Simulation summary

We ran DFT (r2SCAN) on UFe4Si4 in I4/m (remark: not the ground state) and found that its N(E) within ~0.2 eV of E_F is 0.461 states/eV per atom, its electron spin polarization in an energy window around E_F is -0.65 % and its max. atomic spin moment m_s is 2.085 μB.
We ran DFT (LDA) on In3Al2P5 in C2/m (+2.4% biaxial strain in the (001) plane) and found that its N(E) within ~0.2 eV of E_F is 0.479 states/eV per atom.
When MnCo7 in Fm-3m is calculated with DFT (r2SCAN), the N(E) within ~0.2 eV of E_F is 0.583 states/eV per atom, the electron spin polarization in an energy window around E_F is -52.62 % and the max. atomic spin moment m_s is 3.223 μB.
We ran DFT (r2SCAN) on LiHf2Cl6 in P-31m (at p = 0.5 GPa) and found that its N(E) within ~0.2 eV of E_F is 0.787 states/eV per atom.
When GeSnS2Te2 in P-3m1 is calculated with r²SCAN+D3(BJ), the N(E) within ~0.2 eV of E_F is 0.337 states/eV per atom.
When SnPt2S2Se4 in P3m1 (+2.4% [1-100] uniaxial strain, lateral dimensions fixed) is calculated with r²SCAN+D3(BJ) (remark: doubtful: the average over energy may be far from the value at the Fermi level itself, and can even change the other way), the N(E) within ~0.2 eV of E_F is 0.095 states/eV per atom.
We ran hybrid DFT (HSE06) on La2PtP2 in P6_3/mmc and found that its N(E) within ~0.2 eV of E_F is 0.172 states/eV per atom.
We ran DFT (r2SCAN) on AuRh7 in Fm-3m and found that its N(E) within ~0.2 eV of E_F is 1.594 states/eV per atom.
When RuPtCoAl3 in P4mm is calculated with WC, the N(E) within ~0.2 eV of E_F is 0.334 states/eV per atom, the electron spin polarization in an energy window around E_F is 6.77 % and the max. atomic spin moment m_s is 0.337 μB.
We ran WC on Pt5Zn3 in Cmmm (uniaxially strained by -2% along [001]) and found that its N(E) within ~0.2 eV of E_F is 0.559 states/eV per atom.
We ran WC on Mg2Pd6B in Fm-3m and found that its N(E) within ~0.2 eV of E_F is 0.380 states/eV per atom.
When Nb6Cr2Sn in Imm2 (+3% biaxial strain in the (001) plane, other dimensions held) is calculated with DFT (LDA), the N(E) within ~0.2 eV of E_F is 1.107 states/eV per atom.